DFT results

Task: estimate the ωB97X-D3(BJ) result for gaseous CoH(chd) (name: (1,3-cyclohexadiene)hydridocobalt).
Answer: zero point energy (ZPE) 3.558 eV

Task: estimate the ωB97X-D3(BJ) result for gaseous SnH3(OSiMe3)⁻ (doublet, anion of: trihydrido(trimethylsiloxo)tin).
Answer: zero point energy (ZPE) 3.603 eV

Q: What does ωB97X-D3(BJ) give for gaseous RuI3⁺ (quintet, cation of: ruthenium triiodide) (remark: a ground state's spin is unsure)?
A: The zero point energy (ZPE) is 0.058 eV.

Q: What does ωB97X-D3(BJ) give for gaseous tBu⁺ (singlet, cation of: tert-butyl radical)?
A: The zero point energy (ZPE) is 3.196 eV.

Task: estimate the ωB97X-D3(BJ) result for gaseous MoO2(NEt2)⁺ (singlet, cation of: (diethylamido)dioxomolybdenum).
Answer: zero point energy (ZPE) 3.995 eV

Q: What does ωB97X-D3(BJ) give for gaseous Hf(SiH3)Cl3⁺ (doublet, cation of: trichloro(silyl)hafnium)?
A: The zero point energy (ZPE) is 0.725 eV, the lowest normal-mode frequency (harmonic) is 34 1/cm and the largest harmonic wavenumber is 2319 1/cm.

Q: What does ωB97X-D3(BJ) give for gaseous Si(SiH3)2 (name: bis(silyl)silicon)?
A: The zero point energy (ZPE) is 1.362 eV.

Q: What does ωB97X-D3(BJ) give for gaseous Mo(C2H4)(CO)⁺ (sextet, cation of: carbonyl(ethylene)molybdenum) (remark: a ground state's spin is unsure)?
A: The zero point energy (ZPE) is 1.642 eV.

Task: estimate the ωB97X-D3(BJ) result for gaseous CF2I⁺ (singlet, cation of: difluoroiodomethyl radical).
Answer: zero point energy (ZPE) 0.301 eV

Q: What does ωB97X-D3(BJ) give for gaseous W(CO)4(NCMe)⁻ (doublet, anion of: (acetonitrile)tetracarbonyltungsten)?
A: The zero point energy (ZPE) is 2.151 eV.

Q: What does ωB97X-D3(BJ) give for gaseous Zn(OH)(dmap) (name: (1-dimethylamino-2-propoxo)(hydroxo)zinc)?
A: The zero point energy (ZPE) is 5.082 eV.

Q: What does ωB97X-D3(BJ) give for gaseous GaH2(OSiMe3) (name: dihydrido(trimethylsiloxo)gallium)?
A: The zero point energy (ZPE) is 3.524 eV.

Task: estimate the ωB97X-D3(BJ) result for gaseous IrMeF3⁺ (singlet, cation of: trifluoro(methyl)iridium).
Answer: zero point energy (ZPE) 1.202 eV, lowest normal-mode frequency (harmonic) 114 1/cm and largest harmonic wavenumber 3204 1/cm

Q: What does ωB97X-D3(BJ) give for gaseous B(iPr)Cl2⁻ (doublet, anion of: dichloro(isopropyl)borane)?
A: The zero point energy (ZPE) is 2.693 eV.

Q: What does ωB97X-D3(BJ) give for gaseous RhMe2⁻ (singlet, anion of: dimethylrhodium)?
A: The zero point energy (ZPE) is 1.861 eV.

Q: What does ωB97X-D3(BJ) give for gaseous 1-C4F8⁻ (doublet, anion of: octafluoro-1-butene)?
A: The zero point energy (ZPE) is 1.168 eV.

Q: What does ωB97X-D3(BJ) give for gaseous LiH⁺ (doublet, in loosely held pieces, cation of: lithium hydride)?
A: The zero point energy (ZPE) is 0.029 eV and the harmonic wave number ν̃_harm is 469 1/cm.

Q: What does ωB97X-D3(BJ) give for gaseous SiMe3(SMe) (name: (methanethiolato)trimethylsilane)?
A: The zero point energy (ZPE) is 4.118 eV.

Q: What does ωB97X-D3(BJ) give for gaseous In(NHMe)3⁺ (doublet, cation of: tris(methylamido)indium)?
A: The zero point energy (ZPE) is 4.367 eV.

Q: What does ωB97X-D3(BJ) give for gaseous RuOF4 (name: tetrafluorooxoruthenium)?
A: The zero point energy (ZPE) is 0.370 eV, the lowest normal-mode frequency (harmonic) is 100 1/cm and the largest harmonic wavenumber is 1201 1/cm.

Q: What does ωB97X-D3(BJ) give for gaseous CrF4⁺ (doublet, cation of: chromium tetrafluoride)?
A: The zero point energy (ZPE) is 0.290 eV, the lowest normal-mode frequency (harmonic) is 105 1/cm and the largest harmonic wavenumber is 974 1/cm.

Task: estimate the ωB97X-D3(BJ) result for gaseous Mo(NMe2)2 (name: bis(dimethylamido)molybdenum).
Answer: zero point energy (ZPE) 4.448 eV

Q: What does ωB97X-D3(BJ) give for gaseous SnMe2(OMe)2⁻ (doublet, anion of: dimethoxodimethyltin)?
A: The zero point energy (ZPE) is 4.122 eV.

Q: What does ωB97X-D3(BJ) give for gaseous ZnCl(Me-amd)⁺ (doublet, cation of: chloro(N,N'-dimethylacetamidinato)zinc)?
A: The zero point energy (ZPE) is 3.577 eV.

Task: estimate the ωB97X-D3(BJ) result for gaseous SiF2ClBr⁻ (doublet, anion of: bromochlorodifluorosilane).
Answer: zero point energy (ZPE) 0.205 eV, lowest normal-mode frequency (harmonic) 108 1/cm and largest harmonic wavenumber 845 1/cm

Task: estimate the ωB97X-D3(BJ) result for gaseous CoCl2(PH3)⁺ (quintet, cation of: dichloro(phosphine)cobalt) (remark: a ground state's spin is unsure).
Answer: zero point energy (ZPE) 0.817 eV and largest harmonic wavenumber 2563 1/cm

Task: estimate the ωB97X-D3(BJ) result for gaseous Sn(OMe)4⁺ (doublet, cation of: tetramethoxotin).
Answer: zero point energy (ZPE) 4.478 eV

Q: What does ωB97X-D3(BJ) give for gaseous GeH3(NEt2) (name: (diethylamino)germane)?
A: The zero point energy (ZPE) is 4.457 eV.

Q: What does ωB97X-D3(BJ) give for gaseous SiH3(OAc) (name: (acetato)silane)?
A: The zero point energy (ZPE) is 2.120 eV.

Q: What does ωB97X-D3(BJ) give for gaseous Ir(allyl)(CO)3⁻ (doublet, rearranged, anion of: (allyl)tricarbonyliridium)?
A: The zero point energy (ZPE) is 2.565 eV.

Q: What does ωB97X-D3(BJ) give for gaseous GeF(OH)2⁺ (singlet, cation of: fluorodihydroxogermanium)?
A: The zero point energy (ZPE) is 0.831 eV, the lowest normal-mode frequency (harmonic) is 213 1/cm and the largest harmonic wavenumber is 3779 1/cm.

Q: What does ωB97X-D3(BJ) give for gaseous CF2Br⁺ (singlet, cation of: bromodifluoromethyl radical)?
A: The zero point energy (ZPE) is 0.320 eV.